Computed values

According to PBEsol, the band of the O-H stretch of hydrogen-bonded OH bonded to two Hf (2 modes per cell) at the reacting site before the step O-H* + MoOCl4 → O-MoOCl3* + HCl on hydroxylated monoclinic HfO2(-111), with 2.3 terminal OH and 2.3 bridging OH per nm² (1.3 nm² cell) (remark: not checked against measurements; other bonds also changed, which the equation doesn't show) has an infrared intensity (per cell, field normal to the surface) of 93 km/mol.

According to rev-vdW-DF2, the band of the rock of GeH3 bonded to Si (mixed with the motion of the slab's own bonds; 2 modes per cell) at the reacting site after the step GeH4(g) → GeH3* + H* (at the two atoms of one dimer (bare Si and bare Sn)) on clean Si(001)-2×1 (2.4 nm² cell) (remark: not checked against measurements; the product may have lower forms) has an infrared intensity (per cell, field normal to the surface) of 1.6 km/mol.